Calculated properties

Ag2 Cl6 Te1 (space group No. 148), ordered R-3 structure with 33% unlike-atom pairs | HSE12s (remark: doubtful: it includes the strain energy of another functional's geometry) | E − E(R-3 order, 67% unlike pairs): 18.44 meV atom⁻¹
Ba1 Ga2 Ge1 O6 (space group No. 146), ordered R3 structure with 33% unlike-atom pairs | HSE06 | E − E(R-3 order, 67% unlike pairs): 82.89 meV atom⁻¹
BaAl2TiO6 (space group R-3), R-3 order with 33% unlike pairs | rigid-ion Morse (force field) | E − E(R-3 order, 67% unlike pairs): 128.0 meV atom⁻¹